First-principles data

PBEsol ΔSCF on r2SCAN+rVV10 geometries predicts that a Si atom (bonded to 3 H and N; one of 3 alike) of intact adsorbed trisilylamine on amorphous Al2O3 bearing 7.2 fluorine atoms per square nanometer (coverage 0.90 per nm²) (remark: its lab check passed, but had no case like this; one small patch, and a learned potential made the glass; the surface is metastable, as it has a lower form) has a Si 2p3/2 binding energy (referenced to the vacuum level of the adsorbate-free surface, calibrated to one measured line) of 107.78 eV.

RPBE//rev-vdW-DF2 predicts that the reaction Ti(CH3CH(CH2)O)(CH3CH(CH3)O)* → Ti(CH3CH(CH3)O)* + CH3CH(CH2)O* on Si/Ti-terminated C54-TiSi2(131) (axes a < b < c) (remark: this method puts whole depositions too far uphill) has a reaction energy at infinite separation of the adsorbed species of 0.84 eV.

DFT-r2SCAN gives substitutional sodium on an titanium site in a-Ti42Si8N50 (mean over sites) (remark: not checked against measurements; a learned potential made the glass; some hops differ from the host atom's; some hops don't start from their lowest state; sites were chosen for an easy hop of the host's atom) a binding energy to a neighboring Ti vacancy (positive = attractive) of -0.40 eV.

transition-state theory on r2SCAN+rVV10 (no better than guessing on published processes) predicts that the initial uptake of tricarbonyl(trimethylenemethane)ruthenium after the inhibitor N,N-dimethylaniline (100 Pa; a layer with a one-molecule gap in each cell wherever it stays) on bare Ru(0001) surface versus a methylated amorphous SiO2 surface used to model SiOCH, with 2.8 Si-CH3 and 1.4 OH per nm² (precursor at 10 Pa) (remark: this method missed its lab check on sticking probabilities; first steps on ideal surfaces, not a film's selectivity; one patch of a glass that a learned potential made; the limits are for a further step that takes 1 s or no time; the slab may have a lower form; this approach missed its lab check on selectivity; uptake on Ru(0001) may be too high; uptake on SiOCH may be too low) has a lower bound on log10(r_uptake on Ru(0001) / r_uptake on SiOCH) at 250 °C of 9.7, a lower bound on log10(r_uptake on Ru(0001) / r_uptake on SiOCH) at 350 °C of 8.9, an upper end of the range of log10(rate on Ru(0001) / rate on SiOCH) for uptake at 250 °C of 11.1 and an upper end of the range of log10(rate on Ru(0001) / rate on SiOCH) for uptake at 350 °C of 12.2.

DFT-PBEsol gives a freestanding 1.2 nm (110) film of AlCo (space group Pm-3m, #221) (6 atomic layers, with 8.9 Cl atoms/nm² adsorbed in an ordered layer on the top face) an optimized spacing between layers 1 and 2, counted from the top surface of 1.991 angstrom, an optimized spacing between layers 2 and 3, counted from the top surface of 1.994 angstrom and an optimized spacing between layers 3 and 4, counted from the top surface of 1.998 angstrom.

ωB97M-V//ωB97X-D3(BJ) gives gaseous SiI(NMe2)2 (name: bis(dimethylamido)iodosilicon) a weight of I-centered 5p orbitals in the relaxed anion's excess-electron orbital of 32 %, a weight of Si-centered 3p orbitals in the relaxed anion's excess-electron orbital of 28 %, a weight of Si-centered 3s orbitals in the relaxed anion's excess-electron orbital of 19 %, a weight of N-centered 2p orbitals in the relaxed anion's excess-electron orbital of 13 % and a root-mean-square radius of the excess electron's orbital at the optimized anion geometry of 2.3 angstrom.

DFT-PBEsol predicts that La/Ta co-substituted anatase TiO2 with 1 La and 1 Ta on the Ti sublattice per 16 f.u. (lowest arrangement found, stress-free, space group C2, the ideal anatase cell's axes a ≤ b) (remark: the same calculation in PBEsol on the r2SCAN+rVV10 structure missed its lab check) has a high-frequency dielectric constant along a of 6.23, a high-frequency dielectric constant along b of 6.23 and an electronic (ion-clamped) permittivity along c of 5.63.

HSE06-D3(BJ)//r2SCAN+rVV10 with a CCSD(T) cluster correction predicts that the etch step (*O)2SiF2 + HCl(g) → (*O)SiClF2 + *OH (HCl breaking the Si-O back bond) on amorphous SiO2 with 4.1 × 10¹⁴ F atoms/cm² (at the Si that starts bonded to F at 1.56, F at 1.58, O at 1.60 and O at 1.61 Å, whose 1.61 Å bond breaks, 1.45 nm² cell) (remark: not checked against measurements; one patch of a glass that a learned potential made; one site of one small amorphous model; the surface is metastable, as it has a lower form) has a reactant adsorption energy (negative if bound) of -0.29 eV and a product energy relative to the separated reactants of 0.31 eV.

RPBE ΔSCF on r2SCAN+rVV10 geometries gives a surface Co atom (bonded to H and 9 Co, and to S of the adsorbate; 0.2 Å above the adsorbate-free surface's top heavy atom; one of 2 alike) beside reacted H2S (split into S (on Co) and 2 × H (on Co)) on pristine Co(0001) (coverage 1.19 per nm²) (remark: its calibration, in a metal, may not carry over; other products may be lower; about the mean of a spin-split line) a Co 2p3/2 binding energy (referenced to the Fermi level, calibrated to one measured line) of 778.20 eV.

DFT-HSE06 predicts that substitutional Re in diamond cubic Si has a ZPL (e⁻ capture at q = 0) of 0.69 eV.

rev-vdW-DF2//r2SCAN+rVV10 gives the reaction 1/2 O2(g) → O(surface) on 4H-SiC(0001), with one H on each top Si atom, after adsorbing 6.1 O per nm² (0.98 nm² cell) (remark: r2SCAN+rVV10 missed its lab check on metals; a rebuilt layer, which a real surface needn't reach; on the hexagonally stacked one of this polytype's two terraces; this coverage is unstable against its neighbours, or a lower structure was missed) an average ΔE of reaction over the coverage range from zero to the present coverage of -3.65 eV and an incremental reaction energy, averaged from 2.0 per nm² up to this coverage of -3.78 eV.

HSE06 on r2SCAN+rVV10 geometries gives vacancy-compensated antipolar Pbca-ZrO2 (3.12 cation% Y, 3.12 cation% Sc, 1.56% of O sites vacant) (stress-free, one quasi-random Zr30YScO63 cell) (remark: not checked against measurements) a relative energy (polar Pca2_1 phase = 0) of -3.5 meV per formula unit.

DFT-r2SCAN gives the Σ13 (320)[001] symmetric tilt grain boundary in CsCl-type RuAl (remark: may depend on the cell's size) a smallest distance between two Al atoms of 2.63 angstrom, a nearest-neighbour Al–Ru spacing (minimum) of 2.40 angstrom and a smallest distance between two Ru atoms of 2.57 angstrom.

r2SCAN-D4//ωB97X-D3(BJ) predicts that gaseous Ni(NH2)2⁺ (doublet, cation of: diamidonickel) (remark: a ground state's spin is unsure) has an electronic energy difference E(quartet) − E(doublet) of 0.11 eV.

DD-PBE0 predicts that an O vacancy in amorphous In-Ga-Zn oxide (In:Ga:Zn = 2:1:2) (161-atom sample no. 4) (remark: a learned potential made the glass; not checked against measurements; corrected for the glass's own relaxation) has a long-range migration barrier from the lowest-energy site, charge state +2 of 1.46 eV.

transition-state theory on r2SCAN+rVV10 predicts that H2 adsorbed on amorphous Si3N4 with 4.3 NH2 and 4.3 NH per nm², carrying the product of N-H* + MoF6 → N-MoF5* + HF (1.16 nm² cell) (remark: not checked against measurements; one patch of a glass that a learned potential made; the precursor's own reaction is doubtful; the slab has a lower form) has a lg(A/s⁻¹) for desorption of the undissociated molecule, T = 250 °C of 12.6, a 150 °C rate constant for desorption as the intact molecule, as log10(k/s⁻¹) of 12.7, a 250 °C rate constant for desorption as the intact molecule, as log10(k/s⁻¹) of 12.7, a 350 °C rate constant for desorption as the intact molecule, as log10(k/s⁻¹) of 12.6 and a 450 °C rate constant for desorption as the intact molecule, as log10(k/s⁻¹) of 12.6.